Simulation summary

CoCu$_8$ (space group I4/mmm, tetragonal) by PET-OMat-S (machine-learned potential) → K$_0$ 147 GPa
SrSnO$_3$ (space group Imma, orthorhombic), under biaxial strain of +2% in the (100) plane, other dimensions fixed by PBEsol (remark: doubtful) → hole conductivity effective mass (directional harmonic mean) 1.698 m0
C6H6INO (space group P21) by HSE06+D3 → minimum distance from C to its nearest neighbors 1.081 Å, longest C bond length in the first coordination shell 1.503 Å
Re5Si (space group Cmmm) by optB88-vdW → density of states within about 0.2 eV of the Fermi energy 1.041 states/eV per atom